Computed values

Task: estimate the r2SCAN meta-GGA result for the (1 1 0) surface of Co5Rh4 (space group I4/mmm, tetragonal) (10.8 Å thick) (remark: doubtful: it includes the strain energy of another functional's geometry).
Answer: surface energy 2.05 J/m²